Computed values

r²SCAN+rVV10 run on unpassivated TiN(100) surface, reaction W(CO)6 → W(CO)5* + CO* (dissociative adsorption), 1.16 nm² cell (remark: its electronic state is in doubt; the saddle covers only a later part of the step; the saddle may be that of another motion) finished: ZPVE correction to the barrier height, referenced to the path's starting point = -0.02 eV, ZPE correction to the transition state energy, referenced to the separated reactants = -0.05 eV
HSE06 on r²SCAN geometries run on cubic gallium arsenide (F-43m), Sn_Ga at the As core of the vacancy-type Frank partial, Burgers vector 1/3⟨111⟩, line along ⟨110⟩, fault plane (111), lowest core structure found, one defect per 16.0 Å of line (remark: not checked against measurements; includes the potential of a charged line, which depends on the cell) finished: +1/-1 charge-state transition energy at the dislocation core, referenced to the bulk valence band edge = 0.92 eV
PBEsol on rescaled r²SCAN geometries run on WC (P-6m2), Ar trapped at a vacancy of C, Ar next to 6 W and 8 C, including the vacancy's formation, Ar taken from Ar gas, removed C referred to the pure element (remark: not checked against measurements) finished: energy of solution ΔE_sol (ZPE not included) = 10.70 eV, zero-point-corrected dissolution energy (zero-point term from r²SCAN) = 10.77 eV
optB86b-vdW on r²SCAN geometries run on V2N (P-31m), Cd on N's site, the lowest of the inequivalent sites (remark: not checked against measurements) finished: Cd impurity formation energy, referenced to bulk Cd and N2 = 9.46 eV